First-principles data

We ran r²SCAN on orthorhombic Ga6Fe6Mn in #71 and found that its density of states within about 0.4 eV of the Fermi level is 0.409 states/eV per atom, its spin polarisation near the Fermi level is -14.43 % and its largest spin moment on one atom is 3.945 μB.

We ran GFN1-xTB (tight binding) on a neutral platinum vacancy (VPt) (site 2 of 3) in trigonal Pt3ZrS2Se6 in #156 (cell size N_atoms = 36) and found that its density of states within about 0.4 eV of the Fermi level is 0.565 states/eV per atom.

We ran LDA on hexagonal Rh6HfSiP3 in #174 and found that its density of states within about 0.4 eV of the Fermi level is 0.462 states/eV per atom.

We ran r²SCAN+SOC on a substitutional yttrium impurity at the strontium site (YSr) in trigonal ZnAg4Sr in #156 (1 out of 9) and found that its density of states within about 0.4 eV of the Fermi level is 0.386 states/eV per atom.

When a substitutional silver impurity at the rhodium site (AgRh) (site 4 of 5) in trigonal Co7Rh5 in #156 (20% Ag-doped) is calculated with r²SCAN, the density of states within about 0.4 eV of the Fermi level is 0.858 states/eV per atom, the spin polarisation near the Fermi level is -38.90 %, the net spin moment of the cell is 15.92 μB and the largest spin moment on one atom is 2.105 μB.

When Lu substituting for Sc in ScNi2Ag in P4/mmm (25% Lu) is calculated with rev-vdW-DF2 (remark: doubtful: differences from other cells or methods may come from unequal k-meshes, smearings or other settings), the density of states within about 0.4 eV of the Fermi level is 0.412 states/eV per atom.

When orthorhombic Ti5Zr3PN7 in #21 (intermediate defect pair) is calculated with OFR2, the density of states within about 0.4 eV of the Fermi level is 0.474 states/eV per atom.

We ran optB86b-vdW on a substitutional mercury impurity at the aluminum site (HgAl) (site 1 of 3) in orthorhombic Al4Zn3La2Mg in #21 (1 out of 12) and found that its density of states within about 0.4 eV of the Fermi level is 0.367 states/eV per atom.

We ran HSEsol on a neutral manganese vacancy (VMn) in rhombohedral Mn3Nb2Ge in #166 (cell size N_atoms = 24) and found that its density of states within about 0.4 eV of the Fermi level is 0.703 states/eV per atom, its spin polarisation near the Fermi level is 6.45 % and its largest spin moment on one atom is 3.720 μB.

When a substitutional tantalum impurity at the vanadium site (Ta_V) (next to 3 N) in trigonal Ga2V8C3N3 in #164 (12.5% Ta-doped) is calculated with SG4, the density of states within about 0.4 eV of the Fermi level is 0.543 states/eV per atom.

We ran r²SCAN on monoclinic Cu2GeSeTe2 in #8 and found that its density of states within about 0.4 eV of the Fermi level is 0.266 states/eV per atom.

When Ta substituting for Co in B2 CoAl in Pm-3m (1 in 16) is calculated with r²SCAN+rVV10 (remark: doubtful), the density of states within about 0.4 eV of the Fermi level is 0.393 states/eV per atom, the spin polarisation near the Fermi level is 43.57 %, the net spin moment of the cell is 5.871 μB and the largest spin moment on one atom is 0.837 μB.